| formula | case | method | remark | dissociation energy at 0 K [eV] |
|---|---|---|---|---|
| gas-phase dissociation Ni(OH)(hfac)⁺ → Ni(OH)⁺ + hfac | hfac: hexafluoroacetylacetonato | ωB97M-V//ωB97X-D3(BJ) | not checked against measurements; a ground state's spin is unsure; spin-contaminated | 2.96 |
| gas-phase unimolecular decomposition of the PH<sub>2</sub>(NiPr<sub>2</sub>) cation to PH(NiPr<sub>2</sub>) + H⁺ | - | ωB97M-V//ωB97X-D3(BJ) | not checked against measurements; the ion is at best metastable | 9.08 |
| gas-phase dissociation W(vtms)(CO)4⁺ (rearranged) → W(vtms)(CO)3⁺ + CO | vtms: vinyltrimethylsilane | ωB97M-V//ωB97X-D3(BJ) | not checked against measurements; far from the other functionals | 1.28 |
| gas-phase dissociation LaEt2(OH)⁺ (rearranged) → LaEt(OH) + C2H5⁺ | - | ωB97M-V//ωB97X-D3(BJ) | not checked against measurements | 4.05 |
| gas-phase dissociation Mo(CO)(PH3)⁻ (rearranged) → Mo(PH3)⁻ (as loosely held pieces) + CO | - | ωB97M-V//ωB97X-D3(BJ) | not checked against measurements | 2.81 |
| gas-phase dissociation Fe(C6H6)(C4H6)⁺ → Fe(C6H6) + 1,3-C4H6⁺ | ligand: butadiene | ωB97M-V//ωB97X-D3(BJ) | not checked against measurements; the double hybrid and the other functionals disagree; spin-contaminated | 5.19 |
| the gas-phase dissociation Y(OEt)3⁺ → Y(OEt)2⁺ + OEt | - | ωB97M-V//ωB97X-D3(BJ) | not checked against measurements; a structure keeps a stray imaginary mode | 1.56 |
| gas-phase dissociation ScCl3(thf)⁺ → ScCl3 + THF⁺ | thf: tetrahydrofuran | ωB97M-V//ωB97X-D3(BJ) | not checked against measurements | 1.08 |
| the gas-phase dissociation Co(NH2)(cod)⁺ → Co(cod) + NH2⁺ | cod: 1,5-cyclooctadiene | ωB97M-V//ωB97X-D3(BJ) | not checked against measurements; spin-contaminated | 8.53 |
| gas-phase dissociation Co(NH2)(cod)⁻ → Co(cod) + NH2⁻ | cod: 1,5-cyclooctadiene | ωB97M-V//ωB97X-D3(BJ) | not checked against measurements; spin-contaminated | 3.06 |
| gas-phase dissociation Mg(NMe2)(OH)⁺ → Mg(OH) + NMe2⁺ (rearranged) | - | ωB97M-V//ωB97X-D3(BJ) | not checked against measurements; a structure keeps a stray imaginary mode | 1.31 |
| the gas-phase dissociation La(allyl)3⁻ → La(allyl)2 + allyl⁻ | - | ωB97M-V//ωB97X-D3(BJ) | not checked against measurements | 2.89 |